{"formula": "tetragonal ZrRhAu₂", "sg": "#139", "xc": "r2SCAN", "mean interband ε2 from 800 to 2500 nm": 8.5}